Simulation summary

| crystal | space group | case | functional | result |
|---|---|---|---|---|
| YHfCo4 | F-43m | neutral Co vacancy, 24-atom cell | DFT-PBEsol | density of states within about 0.4 eV of the Fermi level 1.225 states/eV per atom; spin polarisation near the Fermi level -31.27 %; largest spin moment on one atom 0.785 μB |
| Nb8As3P5 | Pmm2 | - | r2SCAN+D3(BJ)-ATM | density of states within about 0.4 eV of the Fermi level 0.248 states/eV per atom |